At the DFT code (LDA) level, the 1:1:1 Cl/F/H-terminated diamond (111) surface (ε = +3%) shows a grafting energy of 0.705 eV per site, an ionisation potential of 6.31 eV and an electron affinity of 2.39 eV.
At the PBE level, the (110) surface of La3Tl (Pm-3m) shows a surface energy of 0.87 J/m2.
At the PBEsol level, LuPdAg2 (P4/mmm) shows a calculated band gap of 0.00 eV.
According to VASP (PBE-MBD), simulated CFBr$_3$ has a lattice energy of 35.5 kJ/mol and a molar volume of 86.0 cm³/mol.